First-principles data

crystal & symmetry & system & theory & remark & surface formation energy [J m-2] \\
\hline
CsVSe3 & C2221 & (110) surface, 19.4 Å film & hybrid DFT (HSE06) & doubtful: it includes the strain energy of another functional's geometry & 0.10 \\